tetragonal Hf2IrSi2 (P4/mbm) by HSE06 -> DOS within ~0.4 eV of EF 0.250 states/eV per atom